DFT results

formula & system & method & lowest Wiberg bond order from Ge to the ligand's phenolic O & highest Wiberg bond order from Ge to the ligand's phenolic O & lowest Wiberg bond order from Ge to hydroxide & highest Wiberg bond order from Ge to hydroxide \\
\hline
aqueous [Ge(C6H4O2)(OH)3]⁻ & trigonal bipyramidal, singlet, ligand bound by 2 phenolic O; ligand, in any protonation state: catecholate & ωB97M-V/SMD//B3LYP-D4 with no outer waters & 0.50 & 0.60 & 0.64 & 0.71 \\